{"formula": "C14 Laves phase Tc₂Sc", "sg": "P6₃/mmc", "xc": "DFT-HSE06", "remark": "doubtful: it includes the strain energy of another functional's geometry", "energy of formation [eV per atom]": -0.4}
{"formula": "orthorhombic AlIn₂NP₂", "sg": "Imm2", "case": "(010)-oriented surface, 3.9 Å thick", "xc": "HISS", "ionization potential [eV]": 5.1}
{"formula": "monoclinic Ni₄PdFe", "sg": "C2/m", "case": "(100)-oriented surface, 11.3 Å thick", "xc": "DFT-HSE06", "density of states within about 0.2 eV of the Fermi level [states/eV per atom]": 0.285, "spin polarisation near the Fermi level [%]": -18.93, "largest spin moment on one atom [μB]": 3.471}
{"formula": "tetragonal PtCo₂", "sg": "I4/mmm", "xc": "BEEF-vdW", "net moment [μB per atom]": 1.2}